First-principles data

methyl-functionalized amorphous SiO₂ (model of SiOCH) with 2.8 Si-CH₃/nm² and 1.4 OH/nm², reaction imidazole → N2C3H3* + H* (by N-H scission, opening one of the surface's Si-O bonds), 1.45 nm² cell, gas at 10 Pa by transition-state theory on rev-vdW-DF2//r2SCAN+rVV10 (remark: this method missed its lab check on sticking probabilities; a lower path may exist; one patch of a glass that a learned potential made; the slab may have a lower form; with estimated vibrations) -> log10 of the first-order rate constant for reaction of the adsorbed species, in s⁻¹, at 250 °C -11.1
an adlayer of NH on Ru(0001), 1.02 nm² cell by rev-vdW-DF2 -> φ (coverage 1.0 nm⁻²) 4.99 eV, Δq_Bader per adsorbate (mean, negative for electron gain) at 1.0 nm⁻² -0.64 e, φ (coverage 3.9 nm⁻²) 4.07 eV, Δq_Bader per adsorbate (mean, negative for electron gain) at 3.9 nm⁻² -0.67 e, φ (coverage 5.9 nm⁻²) 3.56 eV, Δq_Bader per adsorbate (mean, negative for electron gain) at 5.9 nm⁻² -0.65 e
Rh₆MgAs₄ (P6̄m2, hexagonal), r2SCAN structure by DFT (r2SCAN) -> Fermi velocity averaged over the Fermi surface 3.49 ×10⁵ m/s
the gas-phase dissociative electron attachment e⁻ + Fe(chd)(CO)2 → Fe(CO)2⁻ + chd, chd: 1,3-cyclohexadiene by PBE0-D3(BJ)//ωB97X-D3(BJ) (remark: not checked against measurements; the double hybrid and the other functionals disagree; a ground state's spin is unsure) -> 0 K thermochemical limit for the reaction 0.77 eV
aqueous [La(OH)4(H2O)]⁻, distorted trigonal bipyramidal, singlet by ωB97M-V/SMD//B3LYP-D4 with no outer waters -> lowest La–OH WBI 0.54, WBI_max(La–OH) 0.60, La–OH₂ bond order (Wiberg) 0.18
a-Zr₂Al₂O₇, reaction Al-O + NH3 → Al-NH2 + H-O of one molecule with one Al-O bond, at the bond with the lowest transition state found by r2SCAN+rVV10 (remark: barely checked against measurements; a learned potential made the glass; probably about 0.2 eV too low, to judge by coupled cluster on molecules; the search is unsure in glasses with a metal; the attacked bond doesn't fully break) -> transition-state energy above the molecule's lowest state beside the bond 1.31 eV
(0001)-oriented wurtzite ZnO with a hydroxyl-terminated surface carrying 5.6 bridged OH groups/nm², reaction MoO2Cl2 → MoO2Cl* + Cl*, 1.08 nm² cell by optB88-vdW//r2SCAN+rVV10 (remark: not checked against measurements; other bonds change too; the polar slab has an unscreened field) -> adsorbed-product state energy with respect to the isolated reactants -3.30 eV
amorphous HfO₂ with 6.7 OH/nm², tetrakis(ethylmethylamido)hafnium adsorbed on a full inhibitor layer of bis(dimethylamino)dimethylsilane (bound by SiMe2(NMe2)2 + H* → SiC4H12N* + C2H7N; 1.7 per nm²), less one molecule per cell,, 1.19 nm² cell by transition-state theory on optB88-vdW//r2SCAN+rVV10 (remark: not checked against measurements; crowded by its periodic images; one patch of a glass that a learned potential made; with estimated vibrations) -> Arrhenius E_des for intact molecular desorption at 250 °C 1.74 eV, log10[k_des,mol (s⁻¹)] at 150 °C -0.3, log10[k_des,mol (s⁻¹)] at 250 °C 3.7, log10[k_des,mol (s⁻¹)] at 350 °C 6.4
vacancy on the O sublattice at the 180° ferroelectric domain wall on (100) in polar orthorhombic (Pca2₁) ZrO₂, with the tetragonal pattern kept and the polar layers in register, charge +2, defect at (0.25, 0.75, 0.25) of the non-polar parent's cell, 3-fold O site, one defect per 51 Å² of wall by r2SCAN+rVV10 (remark: not checked against measurements; the defect changes its form as the wall passes; a layer can be half reversed, so the wall's places are only nominal; the wall slides freely from some places; the fixed cell favours places midway through a step; uncorrected for its images' field, which can attract the wall) -> defect-to-DW binding energy (positive means attraction) 0.603 eV
ordered inverse spinel zinc orthostannate (P4₁22, tetragonal), Er_Zn, on the 4c site with 4 O neighbours at a mean 1.99 Å, with the pure elements as reservoirs by hybrid DFT (HSE06) (remark: the guest's 4f shell is frozen; not checked against measurements) -> E_form (E_F at midgap) -5.28 eV, thermodynamically stable charge state at E_F = E_VBM + E_g/2 1 e, defect formation energy at the valence band maximum (q = +1) -6.95 eV
bare Pt(111) slab, MoCl5 adsorbed on a full inhibitor layer of acetylacetone (enol) (bound by Hacac → C5H7O2* + ½ H2; 2.4 per nm²), 1.67 nm² cell by r2SCAN+rVV10 (remark: not checked against measurements) -> adsorption energy of the intact molecule, negative when bound -1.18 eV
PtAl₂ (platinum dialuminide) (Fm3̄m, cubic), V_Pt–N complex, N next to 4 Al by DFT (r2SCAN) (remark: rough, from a coarse k-mesh) -> trace of the relaxation volume tensor -4.1 Å^3
wurtzite GaN with In on 8.33% of the cation sites, (0001) film at -3% biaxial strain, one quasi-random Ga44In4N48 cell, single domain by DFT (r2SCAN) (remark: not checked against measurements) -> piezoelectric coefficient e33 0.46 C/m², piezoelectric coefficient e31 -0.72 C/m², piezoelectric coefficient e15 -0.46 C/m², e31,f -0.84 C/m²
amorphous InGaZnO₄, Ga atom (neighbours O at 1.82, 1.87 and 1.91 Å; H at 1.57 Å; nearest metal In at 2.91 Å; 1.57 Å from the defect) at interstitial H (charge -1; as H on metal; nearest metals Ga at 1.6 Å, In at 2.1 Å, In at 2.7 Å, Zn at 3.3 Å and In at 3.4 Å) by HSE06 on r2SCAN geometries (remark: such values missed their lab check; a learned potential made the glass; usually not the lowest form at this charge) -> ⁷¹Ga quadrupolar coupling constant C_Q 22.5 MHz, quadrupolar asymmetry parameter η_Q 0.56
Si(111), with one Cl on each top Si atom, etch step (*Si)3SiCl + Cl(g) → (*Si)2SiCl2 + *Si• (Cl• breaking the Si-Si back bond), 1.15 nm² cell by r2SCAN+rVV10 (remark: this method missed its lab check on barriers; its electronic state is in doubt; semilocal DFT tends to lower or remove radicals' barriers; the etchant has already bound at the start; the saddle may be that of another motion; without the halogen atom's spin-orbit coupling) -> relative energy of the transition state, with the separated reactants as zero -0.27 eV
Au(111) with a terrace Cl density of 5.2 per nm², etch step *AuCl + *Cl → AuCl2(g) (the Au is an adatom, and takes Cl from the terrace), 1.16 nm² cell by r2SCAN+rVV10 -> zero-point correction to the activation barrier -0.01 eV